First-principles data

With optB86b-vdW, we obtain for SiC (P-4m2) (remark: doubtful: it includes the strain energy of another functional's geometry) a formation energy from the elements of 0.5 eV/atom. Experimentally, SiC (phase not stated) has a formation enthalpy of -66.2 kJ/mol (298 K). Calculations on the mercury tin zinc selenide HgSnZnSe3 (P3m1) with DFT-PBEsol yield a formation energy from the elements of -0.3 eV/atom. With DFT (LDA), we obtain for WRu8 (I4/mmm) a formation energy from the elements of 0.1 eV/atom. Calculations on the molybdenum iridium silicide MoIrSi (P-62m) with DFT-PBEsol yield a formation energy from the elements of -0.5 eV/atom. Calculations on SnZnAg2OTe3 (Cm) with DFT-PBEsol yield a formation energy from the elements of -0.3 eV/atom. Calculations on AlBN2 (P21/m) with HSE06+D3(BJ) (remark: doubtful: it includes the strain energy of another functional's geometry) yield a formation energy from the elements of 0.1 eV/atom. With hybrid DFT (HSE06), we obtain for CaLaPd2Si4 (Amm2) a formation energy from the elements of -0.8 eV/atom. Calculations on the Ti-Ru-Al compound TiRu3Al5 (Imm2) with WC (remark: doubtful: it includes the strain energy of another functional's geometry) yield a formation energy from the elements of -0.3 eV/atom. With hybrid DFT (HSE06), we obtain for InAlNSb (P3m1) (remark: doubtful: it includes the strain energy of another functional's geometry) a formation energy from the elements of 0.0 eV/atom. Calculations on MgSnF6 (P-31c) with DFT-PBEsol yield a formation energy from the elements of -2.9 eV/atom. Calculations on PtVGeSi (P4mm) with DFT (LDA) yield a formation energy from the elements of -0.3 eV/atom. With DFT (r2SCAN), we obtain for the Zr-Cr-Fe compound Zr4CrFe3 (P4/mmm) (remark: doubtful: the cell isn't fully relaxed) a formation energy from the elements of 0.0 eV/atom. Calculations on Al2Ga2BAs5 (R3m) with hybrid DFT (HSE06) (remark: doubtful: it includes the strain energy of another functional's geometry) yield a formation energy from the elements of -0.3 eV/atom. Calculations on the Ti-Ru-Rh-In compound TiRuRhIn (F-43m) with WC (remark: doubtful: it includes the strain energy of another functional's geometry) yield a formation energy from the elements of -0.6 eV/atom. Calculations on C10H6Br2AuI4N2 (P-1) with HSE06+D3(BJ) (remark: doubtful: it includes the strain energy of another functional's geometry) yield a formation energy from the elements of 0.0 eV/atom. With DFT (r2SCAN), we obtain for FeRhPtNi (Pmmm) a formation energy from the elements of -0.2 eV/atom.